{"formula": "gadolinium oxide chloride", "sg": "P4/nmm, no. 129", "xc": "r²SCAN", "ΔH_f [eV/atom]": -3.40, "observed": "formation enthalpy = -983.7 kJ/mol (tetragonal, 298 K)"}
{"formula": "TiRhP", "sg": "Pnma", "xc": "PET-OMat-S (machine-learned potential)", "volume per atom [Å³ per atom]": 13.9}
{"formula": "ordered MgSe0.5Te0.5", "sg": "Pmc21, no. 26", "case": "Pm order with 67% unlike pairs", "xc": "AK13", "remark": "doubtful: a label or description may not fit the structure that was computed", "computed E_g [eV]": 4.53}
{"formula": "ScZrNi4Al2", "sg": "P-6m2, no. 187", "xc": "HSE06", "remark": "without LO-TO splitting", "highest phonon wavenumber at q = 0 (without LO–TO splitting) [cm^-1]": 350}